First-principles data

Li2Ba2SbBi (space group #187)
functional: DFT (LDA)
calculated energy gap: 0.64 eV

Fe10CoPd (space group C2/m), +2% uniaxial strain along [010]
functional: DFT (r2SCAN)
lattice parameter a: 8.170 Å
cell length b: 5.865 Å
lattice parameter c: 6.405 Å
ρ_calc: 8.264 g/cm3
average nearest-neighbor distance: 2.470 Å
minimum distance from Fe to its nearest neighbors: 2.443 Å

Li2HgSiS3Se (space group #8)
functional: DFT-PBEsol
average volume per atom: 21.0 Å³/atom

Sn3As4 (space group #215), at 2 gigapascals
functional: B3PW91
calculated lowest direct band-gap energy E_dir: 1.685 eV

Ag4HF3 (space group #221)
functional: DFT-PBEsol
E_form: -0.51 eV atom⁻¹

sudovikovite (platinum diselenide), ε_[11-20] = -1%, uniaxial
functional: rev-vdW-DF2
calculated energy gap: 0.00 eV
experiment: PtSe2 (1T, P-3m1): band gap = 0.62 eV (film, bilayer, scanning tunneling spectroscopy)

KInF3 (space group R-3)
functional: DFT-PBEsol
directionally averaged hole effective mass (harmonic mean): 1.937 m_0
shear modulus (VRH average): 10.07 GPa
VRH-averaged elastic modulus E: 27.51 GPa
elastic tensor component C11: 60.36 GPa
elastic tensor component C12: 37.05 GPa

VNi (space group #221)
functional: DFT-PBEsol
remark: doubtful: the cell is unstable against strain in DFT
elastic tensor component C11: 152.0 GPa
elastic tensor component C12: 229.5 GPa
elastic tensor component C44: 80.45 GPa